Calculated properties

[PET-MAD (a learned potential)] Si hop via Si0–Si2+–O at the (001) Si/SiO2 interface (model A, entry 19, d_Si–Si = 2.35 Å, θ_Si–O–Si = 139°): formation energy (reference: atom in c-Si) = 3.77 eV, total-energy change for the migration step = -0.582 eV
[hybrid DFT (HSE06)] interfacial B diffusing along the Se-Si(IV)-O pathway at SiO2/Si(001) with one O replaced by Se (model B, around site no. 27, θ(Si-O-Si) = 153° and 144°): formation energy (reference: atom in c-Si) = 1.86 eV, total-energy change for the migration step = 1.34 eV, activation barrier E_a for the diffusion jump = 2.92 eV
[PET-MAD (a learned potential)] interfacial Pb migration in Si(110)/SiO2 at ε = -0.1% (model A, O–Si⁴⁺–O path around site 8, θ(Si–O–Si) = 129° and 153°): formation energy (reference: atom in c-Si) = 2.36 eV, total-energy change for the migration step = 0.022 eV
[HSE06 (CP2K, on relaxed structures, mesh: 1, spin orbit: False)] one Ge atom moving from O to O past Zn (in place of Si⁴⁺) at the interface between (111) silicon and SiO2 (model A, Si-O-Si angles of 131° and 117° around site 8): formation energy (reference: atom in c-Si) = -1.78 eV, activation barrier E_a for the diffusion jump = 0.412 eV
[PET-MAD (a learned potential)] Ge hopping along S(for O)-Sn(for Si⁴⁺)-O at a rough Si(001)/SiO2 interface (around 13: Si-O-Si 132° and 121°): formation energy (reference: atom in c-Si) = 1.67 eV, total-energy change for the migration step = 0.577 eV
[PET-MAD (a learned potential)] O diffusion via the Si³⁺-BH-Ge path, with BH on the O site and Ge on the second Si³⁺ site, at the Si(110)/SiO2 interface (model D, across site 13, ∠Si-O-Si = 137°): formation energy (reference: atom in c-Si) = -1.87 eV, total-energy change for the migration step = 1.03 eV
[HSE06 (VASP, on relaxed structures)] site-to-site hopping of neon along the Si⁰–Si²⁺–O linkage at the SiO2/Si(001) boundary (model A, entry 12, Si–Si bond of 2.33 Å, Si–O–Si bond angle of 138°): formation energy (reference: atom in c-Si) = -2.72 eV, activation barrier E_a for the diffusion jump = 0.188 eV
[r2SCAN (VASP, relaxed, arrangements: 3)] C hopping along Si⁰-Si³⁺-O at a Si(110)/SiO2 interface, model A (entry 8: Si-Si 2.34 Å, Si-O-Si 134°) at -5.6% strain: formation energy (reference: atom in c-Si) = 0.344 eV, total-energy change for the migration step = 4.17 eV
[PET-MAD (a learned potential)] silicon jump along the CH2-Si⁴⁺-NH linkage in model A of the interface between (001) silicon and SiO2 (CH2 and NH each in place of oxygen, around site 18, Si-O-Si bond angles of 144° and 154°): formation energy (reference: atom in c-Si) = 3.40 eV, total-energy change for the migration step = 0.593 eV
[PET-MAD (a learned potential)] Pt hopping along Si⁰-Si²⁺-O at a Si(001)/SiO2 interface, model A (entry 15: Si-Si 2.34 Å, Si-O-Si 138°): formation energy (reference: atom in c-Si) = 0.438 eV, activation barrier E_a for the diffusion jump = 4.54 eV
[PET-MAD (a learned potential, repeats: 2x2x1)] Xe jump between two O neighbors of Si⁴⁺ in amorphous SiO2 (structure A, around site 60, Si-O-Si = 133° and 140°): formation energy (reference: atom in c-Si) = -6.94 eV, total-energy change for the migration step = 0.687 eV
[PET-MAD (a learned potential)] Tl migration along Si¹⁺–O–Si⁴⁺ at the Si(110)/SiO2 interface (model A, crossing 33, Si–O–Si angle 160°) under -4.5% strain: formation energy (reference: atom in c-Si) = 0.997 eV, total-energy change for the migration step = 3.54 eV
[PET-MAD (a learned potential)] N hopping along Si¹⁺-Al(for Si³⁺)-O at a Si(111)/SiO2 interface, model A (entry 29: Si-Si 2.34 Å, Si-O-Si 136°) at -1.2% strain: formation energy (reference: atom in c-Si) = -2.87 eV, total-energy change for the migration step = 6.75 eV
[PET-MAD (a learned potential)] Ge hopping along O-Ge(for Si⁴⁺)-O at a Si(001)/SiO2 interface, model A (around 1: Si-O-Si 118° and 132°): formation energy (reference: atom in c-Si) = 3.08 eV, total-energy change for the migration step = -0.531 eV
[PET-MAD (a learned potential)] Sb hopping along Si²⁺-O-Si²⁺ at a Si(001)/SiO2 interface, model A (across 14: Si-O-Si 142°) at -5.0% strain: formation energy (reference: atom in c-Si) = 3.38 eV, activation barrier E_a for the diffusion jump = 0.233 eV
[PET-MAD (a learned potential)] atom of arsenic migrating across linkage 5 (Si²⁺-O-Si⁴⁺, bond angle of 130 degrees) at the +0.4%-strained model A interface between Si(111) and SiO2: formation energy (reference: atom in c-Si) = 3.45 eV, total-energy change for the migration step = 0.0266 eV
[PET-MAD (a learned potential)] elementary tellurium diffusion step via As–Si⁴⁺–CH2 around site 31 of the amorphous SiO2 network (model E, substitutional As and CH2 at O positions, 120° and 120° Si–O–Si angles): formation energy (reference: atom in c-Si) = -1.22 eV, activation barrier E_a for the diffusion jump = 2.36 eV
[PET-MAD (a learned potential)] Si migration along the Si²⁺–O–Ge path (Ge replacing Si³⁺) at the Si(110)/SiO2 interface (model D, across-type path 12, Si–O–Si angle 134°): formation energy (reference: atom in c-Si) = 3.33 eV, total-energy change for the migration step = -0.599 eV
[PET-MAD (a learned potential)] one Ge atom moving from O to O past Sn (in place of Si⁴⁺) at the interface between (001) silicon and SiO2 (model A, Si-O-Si angles of 134° and 125° around site 8): formation energy (reference: atom in c-Si) = 2.62 eV, activation barrier E_a for the diffusion jump = 0.202 eV
[HSE06 (VASP, on relaxed structures)] Be hopping along Si¹⁺-O-Si⁴⁺ at a Si(110)/SiO2 interface, model C (across 10: Si-O-Si 135°): formation energy (reference: atom in c-Si) = -0.995 eV, activation barrier E_a for the diffusion jump = 2.32 eV
[PET-MAD (a learned potential)] interfacial Ba migration in Si(111)/SiO2 at ε = -2.4% (model A, O–Si⁴⁺–O path around site 1, θ(Si–O–Si) = 117° and 117°): formation energy (reference: atom in c-Si) = -7.43 eV, total-energy change for the migration step = 3.65 eV
[PET-MAD (a learned potential)] Pb jump along Si(0)–Sn–O with Sn substituted for Si(III) at the SiO2/Si(001) interface (model A, entry 1, r(Si–Si) = 2.39 Å, θ(Si–O–Si) = 118°, strain ε = +5.0%): formation energy (reference: atom in c-Si) = 1.87 eV, total-energy change for the migration step = -2.65 eV
[PET-MAD (a learned potential)] Si hopping along Ge(for Si³⁺)-O-Hf(for Si⁴⁺) at a Si(110)/SiO2 interface, model A (across 18: Si-O-Si 143°) at -0.1% strain: formation energy (reference: atom in c-Si) = 0.776 eV, total-energy change for the migration step = -0.864 eV
[PET-MAD (a learned potential)] sulfur migrating along the Si²⁺–O–Si²⁺ linkage in model A of the Si(001)–SiO2 boundary (across 10, 139° Si–O–Si angle): formation energy (reference: atom in c-Si) = 1.12 eV, activation barrier E_a for the diffusion jump = 0.586 eV